Relaxed structures from a DFT study of Hf on Si's site near the interface of monoclinic HfO2(001) on amorphous SiO2

They can include metastable forms and reference structures, such as a clean host or a free molecule. Learned potentials proposed many of the starting structures, and made any amorphous part.

A periodic cell (Hf101O356Si77, charge +1, net moment 1 μB), relaxed in HSE06:
534
Lattice="11.5873 11.5557 0 -11.3424 11.5557 0 0 0 26.6217" pbc="T T T"
O 0.661 15.635 0.046
O -0.999 1.957 0.051
O 0.551 4.049 0.059
O 2.863 8.647 0.059
O 7.949 8.841 0.111
O -3.524 8.865 0.099
O 3.45 11.32 0.089
O -8.055 11.361 0.076
O -0.852 13.387 0.1
O 2.996 20.207 0.07
O 1.166 6.749 0.242
O 1.318 18.288 0.214
O -5.221 15.742 0.297
O 6.272 15.704 0.292
O -1.729 5.199 0.407
O 0.573 9.314 0.507
O -8.6 13.894 0.501
O 2.895 13.852 0.504
O -1.692 16.846 0.537
O 0.706 20.861 0.503
O -3.914 11.849 0.599
O 7.568 11.831 0.604
O -6.015 7.044 0.716
O 5.437 7.055 0.674
Hf -5.804 11.439 0.687
Hf 5.681 11.405 0.68
Hf 3.537 6.784 0.889
Hf 3.667 18.342 0.916
Hf -1.48 9.023 0.976
Hf -1.348 20.572 0.985
Hf 0.754 2.222 1.222
Hf -3.703 4.491 1.205
Hf 0.898 13.786 1.219
Hf -3.602 16.05 1.226
Hf -2.239 12.354 1.397
Hf 9.236 12.356 1.39
Hf -6.635 14.771 1.392
Hf 4.842 14.752 1.391
Hf -9.068 10.102 1.537
Hf 2.399 10.095 1.546
Hf 0.125 5.585 1.585
Hf 0.253 17.138 1.589
Hf -4.652 8 1.66
Hf 6.805 7.983 1.658
O 3.739 16.469 1.747
O 3.602 4.931 1.754
O -10.178 11.855 1.756
O 1.315 11.871 1.774
O -3.045 14.251 1.802
O 8.427 14.251 1.798
O -5.611 9.75 1.873
O 5.855 9.731 1.882
O -0.876 7.337 1.981
O -0.712 18.911 2.005
O -5.889 13.013 2.339
O -3.71 6.17 2.406
O -1.352 10.694 2.384
O 10.114 10.692 2.4
O 5.583 13.005 2.354
O -3.612 17.721 2.441
O 3.269 8.343 2.54
O -8.185 8.355 2.549
O 1.027 15.328 2.539
O 0.913 3.764 2.551
O -0.667 1.741 2.723
O -2.859 8.671 2.717
O 8.604 8.662 2.714
O -0.531 13.3 2.732
O 1.641 6.262 2.847
O -7.613 10.97 2.763
O 3.85 10.955 2.776
O -5.049 15.576 2.814
O 6.43 15.581 2.805
O 1.79 17.821 2.829
O -1.163 5.105 3.204
O -7.801 14.421 3.223
O 3.664 14.412 3.22
O -1.016 16.674 3.231
O 1.24 9.736 3.261
O -3.217 12.114 3.268
O 8.251 12.113 3.258
O 1.369 21.294 3.261
O -5.582 7.577 3.463
O 5.861 7.566 3.456
Hf -11.139 11.55 3.646
Hf 0.331 11.558 3.648
Hf 2.608 4.625 3.705
Hf -1.981 6.967 3.703
Hf 4.828 9.344 3.736
Hf -6.636 9.352 3.731
Hf -4.202 13.854 3.682
Hf 7.263 13.851 3.676
Hf 2.739 16.176 3.695
Hf -1.851 18.525 3.708
Hf -7.383 12.616 4.023
Hf 4.087 12.608 4.026
Hf 1.761 7.931 4.125
Hf -2.809 10.304 4.095
Hf 8.656 10.302 4.089
Hf 1.889 19.488 4.124
Hf -0.614 3.353 4.154
Hf -5.156 5.689 4.161
Hf -0.489 14.908 4.155
Hf -5.036 17.244 4.171
O 2.053 12.345 4.404
O -9.416 12.352 4.395
O -2.614 3.03 4.505
O 4.316 5.383 4.485
O -4.818 10.021 4.457
O 6.646 10.016 4.454
O -2.493 14.592 4.502
O 4.443 16.942 4.475
O -0.251 7.56 4.555
O -0.12 19.116 4.562
O -0.93 10.558 5.036
O 10.537 10.556 5.038
O -5.49 12.876 5.02
O 5.979 12.875 5.023
O 1.298 3.642 5.106
O -3.258 5.93 5.096
O -7.823 8.254 5.146
O 3.635 8.253 5.146
O 1.425 15.195 5.096
O -3.133 17.488 5.105
O -0.317 1.469 5.327
O -7.093 10.724 5.335
O 4.374 10.721 5.34
O -0.192 13.023 5.333
O 2.065 6.078 5.422
O -2.517 8.384 5.374
O -4.742 15.335 5.379
O 6.723 15.337 5.374
O 2.191 17.632 5.412
O -2.391 19.941 5.367
O -0.974 4.393 5.944
O 1.355 8.969 5.914
O -3.193 11.307 5.913
O 8.273 11.308 5.907
O -7.754 13.604 5.895
O 3.714 13.601 5.894
O 1.484 20.527 5.911
O -5.51 6.602 6.033
O 5.952 6.605 6.035
O -0.849 15.936 5.954
Hf 1.588 1.74 6.28
Hf -2.989 4.056 6.339
Hf -0.617 8.617 6.341
Hf -5.19 10.962 6.289
Hf 6.276 10.961 6.287
Hf 1.713 13.293 6.282
Hf -2.864 15.611 6.343
Hf -0.491 20.176 6.338
Hf 3.926 6.357 6.377
Hf 4.051 17.914 6.372
Hf -8.361 9.656 6.738
Hf 3.1 9.655 6.739
Hf -1.444 11.974 6.707
Hf 10.02 11.976 6.704
Hf -6.032 14.31 6.714
Hf 5.436 14.308 6.711
Hf 0.767 5.065 6.791
Hf -3.771 7.35 6.789
Hf 0.894 16.62 6.785
Hf -3.646 18.906 6.786
O -9.331 11.447 7.034
O 2.131 11.443 7.037
O 4.366 4.536 7.146
O -4.743 9.131 7.109
O 6.718 9.129 7.102
O -2.376 13.791 7.129
O 9.093 13.796 7.131
O 4.491 16.092 7.138
O -0.153 6.857 7.238
O -0.029 18.411 7.231
O -0.593 10.277 7.637
O -5.141 12.606 7.65
O 6.326 12.605 7.649
O -0.469 21.836 7.635
O 1.646 3.352 7.714
O 1.771 14.908 7.707
O -2.899 5.655 7.761
O -7.465 7.959 7.76
O 3.996 7.959 7.76
O -2.776 17.211 7.761
O 0.1 1.289 7.943
O -6.682 10.517 7.927
O 4.781 10.517 7.923
O 0.221 12.842 7.947
O 2.445 5.912 8.045
O -2.112 8.188 8.046
O -4.324 15.18 7.988
O 7.141 15.179 7.987
O 2.571 17.47 8.035
O -1.989 19.746 8.03
O 2.005 9.299 8.506
O -2.527 11.631 8.513
O 8.94 11.635 8.507
O -7.067 13.986 8.535
O 4.401 13.987 8.531
O 2.128 20.856 8.499
O -0.318 4.703 8.616
O -0.189 16.261 8.613
O -4.807 7.03 8.672
O 6.659 7.032 8.671
Hf -5.798 8.806 8.94
Hf 5.664 8.806 8.934
Hf -10.378 11.112 8.868
Hf 1.083 11.11 8.873
Hf -3.435 13.428 8.899
Hf 8.032 13.427 8.898
Hf 3.32 4.206 8.978
Hf 3.445 15.763 8.97
Hf -1.235 6.508 9.075
Hf -1.112 18.065 9.063
Hf -6.642 12.151 9.284
Hf 4.821 12.151 9.278
Hf 0.157 2.891 9.376
Hf -4.366 5.203 9.431
Hf -2.093 9.835 9.36
Hf 9.374 9.832 9.352
Hf 0.278 14.447 9.371
Hf -4.245 16.761 9.432
Hf 2.612 19.109 9.448
Hf 2.483 7.551 9.456
O 7.389 9.528 9.729
O -8.637 11.809 9.665
O 2.824 11.813 9.659
O -4.072 9.513 9.751
O -1.829 2.433 9.874
O 0.523 7.095 9.932
O -1.709 13.992 9.866
O -6.249 16.45 9.863
O 5.22 16.448 9.862
O 0.649 18.657 9.916
O -0.217 10.131 10.199
O 6.706 12.398 10.247
O -0.091 21.69 10.192
O 2.016 3.179 10.31
O -4.756 12.396 10.25
O 2.14 14.735 10.3
O -2.506 5.366 10.395
O -7.04 7.737 10.387
O 4.42 7.737 10.387
O -2.382 16.928 10.388
O 0.465 0.991 10.543
O -6.323 10.227 10.516
O 5.135 10.227 10.506
O -4.009 14.846 10.527
O 7.457 14.845 10.526
O 2.83 5.596 10.646
O 0.586 12.544 10.552
O 2.958 17.154 10.631
O -1.65 19.463 10.733
O -1.77 7.886 10.766
O 2.103 8.819 11.115
O -2.497 10.945 11.142
O 8.968 10.949 11.131
O -7.025 13.176 11.066
O 4.437 13.175 11.06
O 2.232 20.389 11.101
O -0.093 15.425 11.248
O -0.214 3.875 11.26
O -4.745 6.125 11.53
Hf -9.022 12.765 11.525
Hf 2.443 12.763 11.521
O -4.625 17.679 11.521
Hf -2.25 3.625 11.586
Hf 4.712 5.921 11.627
Hf -4.4 10.444 11.616
Hf 7.061 10.453 11.598
Hf -2.127 15.184 11.581
Hf 4.834 17.479 11.624
Hf 0.113 8.228 11.731
Hf 0.239 19.799 11.705
Hf -0.707 11.521 11.836
Hf 10.754 11.53 11.825
Hf -5.213 13.751 11.79
Hf 6.248 13.754 11.786
Hf -7.617 9.465 11.896
Hf 3.849 9.46 11.892
Hf 1.548 4.59 12.046
Hf 1.674 16.146 12.025
O -8.442 11.14 12.347
O 3.011 11.131 12.336
Hf -3.05 7.026 12.416
O -3.925 8.757 12.418
O 7.526 8.76 12.383
Hf -2.924 18.592 12.391
O -6.329 15.412 12.487
O 5.131 15.413 12.485
O 1.461 6.854 12.592
O 1.588 18.419 12.562
O -0.448 9.823 12.715
O -0.319 21.39 12.702
O -1.705 13.195 12.795
O 9.756 13.199 12.793
O 2.661 14.444 12.841
O 2.545 2.889 12.851
O -4.141 12.223 12.879
O 7.322 12.224 12.874
O -7.465 7.708 13
O 4.002 7.705 13.001
O -3.725 14.622 13.033
O 7.733 14.622 13.033
O -2.11 4.92 13.114
O -6.014 10.505 13.096
O 5.452 10.509 13.076
O -10.648 12.21 13.147
O -1.996 16.5 13.086
O -0.976 7.049 13.233
O 0.807 12.191 13.168
O -0.845 18.62 13.173
O 3.294 5.383 13.28
O 3.41 16.941 13.27
Si -7.341 14.668 13.542
Si 4.115 14.667 13.536
Si 2.723 6.872 13.599
O -6.557 13.16 13.604
O 4.9 13.16 13.591
Si -3.093 13.256 13.639
Si 8.368 13.256 13.636
O 0.594 16.327 13.647
Si 2.835 18.432 13.586
O 0.475 4.762 13.687
Si -0.755 17.131 13.937
Si -0.882 5.55 13.979
Si -6.309 11.613 14.238
Si 5.155 11.614 14.22
O 1.598 9.801 14.286
O 1.721 21.375 14.272
O -3.366 6.897 14.412
O -3.21 18.508 14.385
Si -10.642 11.28 14.458
Si 0.827 11.264 14.48
O 10.778 11.028 15.042
O 2.316 7.392 15.082
O -0.67 10.988 15.087
O -7.544 11.084 15.093
O 3.92 11.064 15.06
O -7.437 15.082 15.057
O 4.009 15.067 15.054
O 2.407 18.954 15.06
O -3.146 13.24 15.263
O 8.32 13.237 15.261
O -5.202 11.801 15.389
O 6.253 11.813 15.377
O -0.921 16.923 15.54
Si 1.731 20.35 15.539
O -1.055 5.308 15.6
Si 1.64 8.789 15.56
O -2.459 9.068 15.611
O 8.96 9.148 15.625
O -9.847 11.949 15.725
O 1.634 11.942 15.734
Si -3.201 7.63 15.814
Si -3.064 19.225 15.8
O 0.109 8.633 16.04
O 0.189 20.224 15.988
Si -0.98 21.364 16.032
Si -1.081 9.754 16.057
Si -4.447 12.941 16.23
Si 7.008 12.949 16.219
Si -8.579 11.118 16.309
Si 2.917 11.125 16.303
O 6.809 7.81 16.439
O -5.349 14.285 16.45
O 6.129 14.309 16.423
O -4.651 7.832 16.471
Si -6.74 15.126 16.495
Si 4.731 15.144 16.48
O -8.995 9.581 16.675
O 2.502 9.59 16.686
O 4.765 5.139 16.823
O 4.893 16.722 16.771
O -2.393 6.859 17.038
O -2.218 18.48 16.999
Si -1.186 5.806 17.128
Si -1.016 17.404 17.077
O -1.221 10.324 17.546
O 10.293 10.414 17.516
O -7.829 14.504 17.505
O 3.676 14.531 17.525
O 0.399 18.057 17.532
O 0.218 6.441 17.614
O -7.989 11.861 17.605
O 3.559 11.884 17.563
O 4.607 7.692 17.692
O -4.118 12.337 17.692
O 7.317 12.347 17.687
O -6.821 7.696 17.755
Si -5.315 8.312 17.841
Si 6.118 8.31 17.787
O 6.337 9.9 17.847
O -5.1 9.896 17.921
Si 4.253 6.134 17.991
Si 4.411 17.681 17.983
O 2.679 5.958 18.276
O -1.278 16.271 18.251
O 2.85 17.541 18.283
O -1.451 4.713 18.401
Si -8.285 13.247 18.383
Si 3.229 13.248 18.377
O 1.48 1.766 18.736
Si -4.409 11.11 18.733
Si 7.035 11.087 18.694
O 1.66 13.259 18.715
Si 1.249 6.38 18.842
Si 1.382 17.929 18.802
Si -1.388 10.62 19.105
Si 10.073 10.648 19.08
O -4.692 7.69 19.223
O 6.726 7.721 19.181
O 5.301 17.145 19.23
O 5.073 5.669 19.296
O -2.979 10.741 19.414
O 8.475 10.722 19.357
O -0.57 11.952 19.474
O 10.826 12.024 19.498
O 1.331 7.769 19.619
O 1.439 19.316 19.609
O -7.395 13.293 19.711
O 4.131 13.284 19.701
Si -0.588 15.959 19.716
Si -0.706 4.411 19.814
O 0.809 16.773 19.77
Si 0.41 1.479 19.911
O 0.657 5.277 19.912
O -5.506 11.43 19.871
O 5.954 11.368 19.86
Si 0.544 13.042 19.87
O -0.574 21.018 19.932
O -0.716 9.416 19.968
O -0.273 14.411 19.999
Si -5.183 6.407 20.06
Si 6.245 6.464 20.064
O -0.352 2.895 20.198
O -3.876 5.477 20.348
O -3.863 17.039 20.33
Si 0.738 8.958 20.512
O 1.835 10.149 20.476
O -9.623 10.152 20.467
Si 0.859 20.509 20.497
Si 4.967 12.33 20.686
Si -6.514 12.373 20.694
O -1.491 16.407 20.982
O 1.338 12.576 21.228
O -1.499 4.829 21.291
O -10.128 12.565 21.251
O -5.897 6.769 21.478
O 5.597 6.887 21.493
O 6.009 13.249 21.506
O -5.512 13.327 21.506
Si -9.229 11.233 21.619
Si 2.221 11.256 21.611
O -7.633 11.56 21.578
O 3.827 11.553 21.573
Si -2.961 16.579 21.587
Si -3.129 5.014 21.684
O 5.421 15.739 21.974
O -6.102 15.816 21.968
O 0.672 20.062 22.045
O 0.572 8.463 22.056
O 7.917 15.121 22.197
O -3.585 15.174 22.165
Si 6.393 14.518 22.392
Si -5.097 14.607 22.374
Si 5.111 5.769 22.555
Si 5.174 17.233 22.557
O -2.996 17.751 22.727
O -3.212 6.174 22.806
O -9.717 10.597 23.043
O 1.726 10.603 23.033
O 3.667 17.349 23.048
O 3.622 6.004 23.052
Hf -0.078 4.561 23.252
Si 0.747 9.338 23.416
Si 0.878 20.889 23.419
O 1.66 4.816 23.886
O -5.511 5.825 23.893
O -0.698 9.816 23.926
O 6.183 14.006 23.912
O -5.319 14.082 23.897
O -5.296 17.379 23.867
Si -3.914 18.165 24.013
O -0.54 21.394 23.976
O -0.346 2.913 24.121
Si -4.146 6.617 24.098
O -4.405 8.183 24.285
O 7.131 8.167 24.261
O -1.214 12.254 24.323
O 1.819 16.239 24.335
Si 3.148 5.227 24.407
O -1.033 5.65 24.429
O 10.217 12.263 24.36
O -0.101 14.531 24.414
O -3.193 10.405 24.47
O 8.297 10.401 24.507
Si 3.332 16.725 24.523
O 1.3 8.383 24.593
O -7.849 12.992 24.561
O 3.645 12.973 24.585
O 1.453 19.938 24.587
Si -1.669 10.766 24.787
Si 9.814 10.772 24.828
O -7.336 15.455 24.764
O -0.635 17.046 24.764
Si -6.598 14.027 24.86
Si 4.915 13.976 24.9
O 4.252 15.434 24.881
Si 0.455 15.906 25.061
Si -0.403 1.691 25.158
Si -0.251 13.161 25.205
Si -4.209 9.448 25.304
Si 7.282 9.413 25.301
O -3.189 17.585 25.344
O -3.407 6.063 25.437
O 1.095 1.166 25.633
Si -1.802 6.212 25.739
O 3.298 6.154 25.665
O -5.535 10.236 25.714
O 5.95 10.196 25.714
O 1.247 12.617 25.669
O 3.573 17.77 25.669
Si -1.643 17.764 25.794
O -1.316 7.696 26.01
Si 2.88 12.644 25.98
Si -8.61 12.691 25.963
O -1.186 19.271 26.016
Si 1.356 8.213 26.197
Si 1.496 19.767 26.189
O -6.198 13.444 26.343
O -1.508 10.756 26.401
O 9.977 10.786 26.445
O 5.317 13.387 26.369
